Simulation summary

With WC, we obtain for CsPd2F5 [C2/m] an electronic DOS in a window of about ±0.4 eV centered on the Fermi energy of 0.547 states/eV per atom.